Computed values

unsupported (101) slab of rutile TiO2 (space group P42/mnm) containing 6 cation layers, bare slab, in-plane cell relaxed, areas from the unrelaxed cell by one-shot HSE06 on r2SCAN+rVV10 orbitals and geometries (remark: not checked against measurements; these methods wrongly put other TiO2 phases below rutile) → energy relative to the bulk rutile (P42/mnm) phase 286.8 meV per cation